Computed values

Within the free ion's multiplets, YbLa2Sb4 [P-4m2] is found to have a free f ion's effective moment at 300 K of 0.00 μB.
Mg3Tm [P6_3/mmc] was studied in the free ion's multiplets, where its free f ion's effective moment at 300 K equals 7.6 μB.
UNi2P2 [I4/mmm] was studied in the free ion's multiplets, where its free f ion's effective moment at 300 K equals 3.7 μB.
Sm3Hg5 [Cmcm] was studied in the free ion's multiplets, where its free f ion's effective moment at 300 K equals 1.6 μB.
Bi3Yb4 [I-43d] was studied in the free ion's multiplets, where its free f ion's effective moment at 300 K equals 0.00 μB.
Within the free ion's multiplets, TaTiEuO6 [Cm] is found to have a free f ion's effective moment at 300 K of 3.1 μB.
SmAuBi2 [P4/nmm] was studied in the free ion's multiplets, where its free f ion's effective moment at 300 K equals 1.6 μB.
V2YbK3O8 [P-3m1] was studied in the free ion's multiplets, where its free f ion's effective moment at 300 K equals 4.5 μB.
Within the free ion's multiplets, PbFCl-type europium oxide chloride [P4/nmm] is found to have a free f ion's effective moment at 300 K of 3.1 μB.
Sc2YCeO6 [Pmn2_1] was studied in the free ion's multiplets, where its free f ion's effective moment at 300 K equals 2.6 μB.
RbSmTe2 [R-3m] was studied in the free ion's multiplets, where its free f ion's effective moment at 300 K equals 1.6 μB.
Within the free ion's multiplets, Th3U2Pd2Pt13 [P4/mmm] is found to have a free f ion's effective moment at 300 K of 3.7 μB.
Within the free ion's multiplets, LiEuO2 [P21/c] is found to have a free f ion's effective moment at 300 K of 3.1 μB.
WTaEuO6 [P4mm] was studied in the free ion's multiplets, where its free f ion's effective moment at 300 K equals 7.9 μB.
EuLa2O3I3 [Pmmn] was studied in the free ion's multiplets, where its free f ion's effective moment at 300 K equals 3.1 μB.
Au2SmGe2 [I4/mmm] was studied in the free ion's multiplets, where its free f ion's effective moment at 300 K equals 1.6 μB.
La3SmAl2 [P21/m] was studied in the free ion's multiplets, where its free f ion's effective moment at 300 K equals 1.6 μB.
Within the free ion's multiplets, USbS [I4/mmm] is found to have a free f ion's effective moment at 300 K of 3.8 μB.
MoEuLi3N4 [I222] was studied in the free ion's multiplets, where its free f ion's effective moment at 300 K equals 3.1 μB.
InGd2Ge2 [P4/mbm] was studied in the free ion's multiplets, where its free f ion's effective moment at 300 K equals 7.9 μB.
Within the free ion's multiplets, Cs2EuAlO4 [I-4] is found to have a free f ion's effective moment at 300 K of 3.1 μB.
USeS [Pnma] was studied in the free ion's multiplets, where its free f ion's effective moment at 300 K equals 3.7 μB.
HoCsS2 [P6_3/mmc] was studied in the free ion's multiplets, where its free f ion's effective moment at 300 K equals 10.5 μB.
SmTlPb2 [Cmcm] was studied in the free ion's multiplets, where its free f ion's effective moment at 300 K equals 1.6 μB.
Within the free ion's multiplets, full-Heusler SnNi2Yb is found to have a free f ion's effective moment at 300 K of 4.5 μB.
BeEuSbO5 [C2/c] was studied in the free ion's multiplets, where its free f ion's effective moment at 300 K equals 3.1 μB.
CoUC2 [P4/nmm] was studied in the free ion's multiplets, where its free f ion's effective moment at 300 K equals 3.7 μB.
Within the free ion's multiplets, EuTe (europium monotelluride) [F-43m] is found to have a free f ion's effective moment at 300 K of 7.9 μB.
YbSbO4 [I4_1/amd] was studied in the free ion's multiplets, where its free f ion's effective moment at 300 K equals 4.5 μB.